Simulation summary

r²SCAN+rVV10 gives polar o-ZrO2 with 6.25% of the cations replaced by Sc and 1.56% of the O sites left vacant as compensation ((001)-oriented film at -1% biaxial strain, single Zr30Sc2O63 special quasirandom structure) a mean Born effective charge of Sc of 3.95 e, a mean Born effective charge of Zr of 5.35 e and a mean Born effective charge of O of -2.67 e.
r²SCAN+rVV10 gives monoclinic (P21/c) Hf0.5Zr0.5O2 with Sc on 6.25% of the cation sites and compensating vacancies on 1.56% of the O sites (clamped to the polar phase's (001) plane at -1% biaxial strain, in its own lowest orientation, one quasi-random Hf15Zr15Sc2O63 cell) a mean Born effective charge of Sc of 3.90 e, a mean Born effective charge of Hf of 5.15 e, a mean Born effective charge of Zr of 5.24 e and a mean Born effective charge of O of -2.60 e.